Simulation summary

At the DFT-r2SCAN level, Al₃Ga₂Sb₅ [#8] shows a ΔH_f of -0.2 eV per atom. At the PET-OMat-S (machine-learned potential) level, Au₂C₄GeHf₈Si [#44] shows a ΔH_f of -0.8 eV per atom. At the PET-MAD-S 1.6 (machine-learned potential) level, Ag₃CuPb₂Te₆ [#1] shows a ΔH_f of -0.1 eV per atom. At the TM level, Al₂B₂GaNP₄ [#44] (remark: doubtful: it includes the strain energy of another functional's geometry) shows a ΔH_f of -0.3 eV per atom. According to rev-vdW-DF2, SSeW [#58] has a ΔH_f of -0.8 eV per atom. According to DFT-HSE06, AlCaPtSr [#160] (remark: doubtful: it includes the strain energy of another functional's geometry) has a ΔH_f of -0.7 eV per atom. According to DFT-PBEsol, Cu₂STe [#122] has a ΔH_f of -0.1 eV per atom. According to BEEF-vdW, Cu₂S₃Zr [#11] (remark: doubtful: it includes the strain energy of another functional's geometry) has a ΔH_f of -0.8 eV per atom. According to SevenNet-0 (machine-learned potential), Pd₂Sc₃ [#123] has a ΔH_f of -0.8 eV per atom. At the DFT-r2SCAN level, Ge₄Rh₆Zr [#187] shows a ΔH_f of -0.7 eV per atom. According to r²SCAN+rVV10, PtS₆SnTi [#146] (remark: doubtful: it includes the strain energy of another functional's geometry) has a ΔH_f of -0.8 eV per atom. According to DFT-HSE06, S₄V₃ [#12] (remark: not the ground state; doubtful: it includes the strain energy of another functional's geometry) has a ΔH_f of -1.3 eV per atom. According to DFT-PBEsol, O₈SSeTe₂ [#8] has a ΔH_f of -1.0 eV per atom. At the PET-OMAD-S (machine-learned potential) level, Li2In4Bi2Se3S [C2] shows a ΔH_f of -0.5 eV per atom. At the DFT (LDA) level, Al₂Te₆Zn₃ [#146] (remark: doubtful: it includes the strain energy of another functional's geometry) shows a ΔH_f of -0.3 eV per atom. According to MACE-MPA-0 (machine-learned potential), PtScSn [#186] has a ΔH_f of -1.0 eV per atom. At the DFT-PBEsol level, GeHfPt [#189] shows a ΔH_f of -0.9 eV per atom. According to PET-OMat-S (machine-learned potential), Co₂La₂Mg [#127] has a ΔH_f of -0.1 eV per atom. According to MACE-MPA-0 (machine-learned potential), La6Ru2Zn [C2/m] has a ΔH_f of -0.2 eV per atom. At the DFT (LDA) level, InMg₇ [#187] shows a ΔH_f of 0.0 eV per atom. At the SevenNet-0 (machine-learned potential) level, Ga3Fe5N [I4mm] shows a ΔH_f of -0.2 eV per atom. According to SevenNet-l3i5 (machine-learned potential), ZnGeAs2 [Ama2] has a ΔH_f of -0.1 eV per atom. In the lab, ZnGeAs2 (I-42d) shows a formation enthalpy of -73.2 kJ/mol. At the DFT-r2SCAN level, O₁₅Sb₂Sr₅Ta₂ [#156] shows a ΔH_f of -2.9 eV per atom. According to DFT-PBEsol, CrRh₂₀V₃ [#42] has a ΔH_f of -0.2 eV per atom. According to DFT-r2SCAN, AlBa₂Pt₂ [#166] has a ΔH_f of -0.9 eV per atom. According to DFT-PBEsol, CdMg₅Se₆ [#12] has a ΔH_f of -1.1 eV per atom. At the DFT-r2SCAN level, AlIn₃Pd₄ [#123] shows a ΔH_f of -0.6 eV per atom. According to PET-OMat-S (machine-learned potential), Cu₁₆Ga₄Gd₃Sc [#215] has a ΔH_f of -0.3 eV per atom. At the PET-OMat-S (machine-learned potential) level, Rh₃V [#194] shows a ΔH_f of -0.4 eV per atom. At the TPSS level, Ir₄Sb₄ScTa₂Y [#6] (remark: doubtful: it includes the strain energy of another functional's geometry) shows a ΔH_f of -0.7 eV per atom. According to MACE-MPA-0 (machine-learned potential), Cl₆PdTl₂ [#225] has a ΔH_f of -0.9 eV per atom. At the r²SCAN+D4 level, tetragonal AgCl₂Cs (remark: doubtful: it includes the strain energy of another functional's geometry) shows a ΔH_f of -1.5 eV per atom.